ScHf2Nb in No. 25, biaxially strained by -2% in the (001) plane by PBEsol → theoretical Eg 0.00 eV